cubic Al2 C1 Ta3 (P4132), (100) surface, terminated by half a plane of TaC, with Al beneath; r²SCAN; directionally averaged tensile surface stress 2.2 N/m
MnP-type PdGe (Pnma), (011) surface, ending in Ge over Pd; r²SCAN; directionally averaged tensile surface stress 0.3 N/m
cubic Ni4 Zn1 Zr1 (F-43m), (110) surface, terminated by half a plane of Ni, with ZrNi2Zn beneath; r²SCAN; directionally averaged tensile surface stress 2.0 N/m
PdTe2 (Cmce), (111) surface, ending in Te over Te and 2 Pd; r2SCAN+rVV10; directionally averaged tensile surface stress 0.5 N/m
monoclinic Cs3 P2 S8 Sm1 (P21/c), (100) surface, Cs-terminated, with S beneath; r2SCAN+rVV10 (remark: 4f levels left out); directionally averaged tensile surface stress 0.0 N/m
orthorhombic Ba1 In3 Rh1 (Cmmm), (010) surface, Ba-terminated, with 2 In beneath; r²SCAN; directionally averaged tensile surface stress 0.6 N/m
rhombohedral Hf1 Sb2 Sr1 (R-3m), (10-11) surface, terminated by half a plane of Sr, with Sb beneath; r2SCAN+rVV10; directionally averaged tensile surface stress 0.6 N/m
rhombohedral Ag1 C1 F3 O3 S1 (R-3), (11-20) surface, terminated by half a plane of Ag2C2S2, with F beneath; r2SCAN+rVV10; directionally averaged tensile surface stress 0.0 N/m